monoclinic HfO2 (P21/c), S on O's site next to Ta on Hf's site by r2SCAN (remark: a level of S_O–Ta_Hf may be missing) → ε(3+/+) − E_v 0.95 eV, ε(+/0) − E_v 3.63 eV, ε(0/-) − E_v 4.08 eV
SnPtSe (Pca2₁, No. 29), Se monovacancy by r²SCAN with HSE06 band edges (remark: further charges may be stable) → zero-phonon line (ZPL) for hole capture at q = 0 0.37 eV, lattice relaxation energy for hole capture by the 0 charge state 0.19 eV, avg. phonon energy (h⁺ capture at q = 0) 10 meV, S (Huang–Rhys, lower bound) for h⁺ capture at q = 0 18.6, classical hole capture barrier (q = 0) 0.04 eV
Sr3Ga4O9 (P-1), (010) surface, ending in O over Ga, from the bulk band edges by r2SCAN → ionisation energy 6.54 eV
BaF₄(1 0 1) surface (P2₁/m, No. 11), top layer 0.5 F (out of 2 F), then 1.5 F (out of 2 F) and Ba, from the bulk band edges by HSE06 → ionisation energy 8.89 eV
GeAsS (Pnna, No. 52), Br at the S position by HSE06 (remark: further charges may be stable) → ε(+/-) − E_v 1.77 eV, E_c − ε(+/-) 0.81 eV
Na₂NbO₆As(0 0 1) surface (C2/c, No. 15), top layer a half-occupied layer of Na, then O, from the bulk band edges by HSE06 → electron affinity 3.15 eV
BaGeSi3O9 (P-6c2), Al on Ge's site, in the growth that favours it most by r²SCAN with HSE06 band edges (remark: further charges may be stable) → energy of formation for net charge 0 with the electron chemical potential at the VBM 1.27 eV, energy of formation for net charge -1 with the electron chemical potential at the VBM 2.97 eV
hexagonal Laves phase Ir₂Mg(0001) surface, top layer a half-occupied layer of Mg, then Ir by r2SCAN → work function φ 4.09 eV
AgGaS₀.₂₀₈Se₁.₇₉₂ (I4̄2d, No. 122), configurationally random alloy by r2SCAN → average Ag–S bond length 2.55 Å, average Ag–Se bond length 2.65 Å, average Ga–S bond length 2.31 Å, average Ga–Se bond length 2.42 Å
Mg₅CaSe₆(1 1 1̄) surface (C2/m, No. 12), top layer Se, then 2 Mg, from the bulk band edges by r2SCAN → electron affinity 3.53 eV
SnHgYb(0001) surface (P6₃mc, No. 186), top layer a half-occupied layer of Yb, then Sn by r2SCAN → work function φ 2.96 eV
SrTe, V_{Te} migration, rock-salt, 2+ charge state by r2SCAN (remark: not checked against measurements) → migration barrier for a nearest-neighbor hop of 4.74 Å 1.74 eV